Computed values

r²SCAN predicts that hexagonal Eu2Ga3Ir [P63/mmc, no. 194] has an rms vibrational amplitude of europium along a single axis at T = 0 K of 0.037 Å, an rms vibrational amplitude of iridium along a single axis at T = 0 K of 0.032 Å and an rms vibrational amplitude of gallium along a single axis at T = 0 K of 0.043 Å.